DFT results

trigonal Ba3 O9 Sr1 Ta2 in P-3m1; r2SCAN meta-GGA (remark: without LO-TO splitting); highest optical phonon frequency at Γ: 838 cm^-1
monoclinic Ag1 Cu3 Ni1 in Cm; DFT (PBEsol); electronic density of states near the Fermi level (within about 0.4 eV): 0.525 states/eV per atom; GH: 50.55 GPa; Hill Young's modulus EH: 137.7 GPa; frequency of the highest optical mode at Γ in the computed cell: 234.6 cm^-1; formation energy referenced to the I4/m phases of NiCu4 and NiAg4: 58.16 meV atom⁻¹; ν_VRH: 0.362
orthorhombic As1 B5 N2 P2 in Imm2; mBJ; conduction-band effective mass: 0.37 m_0
MoAs2 in C2/m, +1.5% uniaxial strain along [001]; DFT (PBEsol) (remark: without LO-TO splitting); highest optical phonon frequency at Γ: 308 cm^-1